Computed values

- a 6-atom Nb cluster on bare tetragonal W2N(001), of the β-Mo2N type, lowest form found, unreacted with the surface: DFT (PBEsol) (remark: the same calculation in r2SCAN+rVV10 missed its lab check; a larger cell may hold a lower, longer shape; rests on an intact structure that is metastable against reacting with the surface; the surface is metastable, as it has a lower form) energy released per atom when isolated adatoms aggregate into the cluster (positive if exothermic) 0.75 eV, E_detach (one atom to an isolated adatom) 0.90 eV, formation energy per atom relative to the bulk metal 0.54 eV, E_frag (4 + 2 atoms, fragments adsorbed) 1.21 eV, E_frag (3 + 3 atoms, fragments adsorbed) 1.70 eV